Calculated properties

orthorhombic InGa2As3 (Pmm2), Fe_{Ga} (site 1 of 3), 1-in-8 replacement
functional: PBEsol+SOC
remark: doubtful: the moment doesn't fit the electron count, so bands are partly filled on this k-mesh
total spin moment per cell: 4.157 Bohr magnetons
maximum atom-resolved spin moment: 3.172 Bohr magnetons
maximum absolute local orbital moment: 0.113 Bohr magnetons

MnCoPtGa (F-43m), (110) surface, 4.2 Å film
functional: PBEsol+DMFT
maximum PM-phase persistent d-shell moment: 3.958 Bohr magnetons
largest instantaneous d-shell magnetic moment: 4.048 Bohr magnetons